Calculated properties

At the DFT-r2SCAN level, a chemically disordered alloy of (La0.875Gd0.125)2O3 (space group P-3m1, No. 164) shows a heat of mixing of 5.8 meV atom⁻¹, a regular-solution interaction parameter of 0.134 eV per shared site, a crystal density of 6.79 g/cm^3 and a departure of the cell volume from Vegard's law (positive if larger) of 0.1 %.
According to r2SCAN+rVV10, BaCoP (space group P4/nmm) has a V/N of 24.4 Å³/atom.
At the r2SCAN with HSE06 band edges level, a Te(Sb) center in Y3Au3Sb4 (space group I-43d, No. 220) (remark: further charges may be stable) shows an ε(+/0) − Ev of 0.96 eV and a donor ionization energy (+/0) of 0.01 eV.
At the r2SCAN+rVV10 level, the (021) surface of MnF5 (space group P21) (ending in F over F, from the bulk band edges) (remark: The electron affinity lies outside the usual range, so it may be wrong) shows an EA of 9.14 eV.
At the DFT-HSE06 level, the (10-10) surface of Dy3CuGeS7 (space group P63, No. 173) (terminated by a half-occupied layer of Cu, with 2 S beneath, from the bulk band edges) (remark: 4f levels left out) shows an ionisation energy of 6.12 eV.
At the DFT-r2SCAN level, the (001) surface of YCo2Al10 (space group Cmcm, No. 63) (YAl4-terminated, with Al beneath) shows a work function of 3.90 eV.
According to DFT-HSE06, the (010) surface of Ba2V2O7 (space group P-1) (ending in O over VO, from the bulk band edges) has an EA of 2.75 eV.
According to DFT-r2SCAN, the (10-10) surface of NiAs-type nickel monoselenide (Se-terminated, with 2 Ni beneath) has a perpendicular relaxation of the outermost selenium atoms away from the slab's central plane of -0.04 angstrom.
According to r2SCAN+rVV10 with HSE06 band edges, a V(Mg) center in Mg2HgSe3 (space group Cc, No. 9) (Wyckoff 4a (0.0, 0.25, 0.5), at the chemical potential limit that most favors the defect) has a ΔEf(q = +4) with the Fermi energy at the VBM of 1.04 eV, a ΔEf(q = +3) with the Fermi energy at the VBM of 0.73 eV, a ΔEf(q = +2) with the Fermi energy at the VBM of 0.73 eV, a ΔEf(q = +1) with the Fermi energy at the VBM of 2.05 eV, a ΔEf(q = 0) with the Fermi energy at the VBM of 2.29 eV and a ΔEf(q = -1) with the Fermi energy at the VBM of 2.82 eV.
At the DFT-r2SCAN level, the (111) surface of La3Os2O10 (space group C2/m, No. 12) (terminated by a half-occupied layer of O, with O, La, OsO, O and O beneath) shows a work function of 4.93 eV.
At the r2SCAN with HSE06 band edges level, a N(O) center in Pr2(HPO3)3·H2O (space group P21/c, No. 14) (position 4e, fractional coordinates 0.34, 0.12, 0.8, with the crystal's decomposition phases as atomic reservoirs) shows a defect formation energy with EF halfway between the VBM and CBM of 2.94 eV.
At the r2SCAN+rVV10 with HSE06 band edges level, a La(Bi) center in rhombohedral bismuth(III) iodide (remark: further charges may be stable) shows a 300 K emission peak width (FWHM) for capture of a VBM hole by the -2 charge state of 0.37 eV.